First-principles data

Task: estimate the HSE06 hybrid DFT result for Si substituting for Ga (site 2 of 3) in La2CuGa4Al3 (space group C222) (1 in 12).
Answer: ΔE_sub 0.66 eV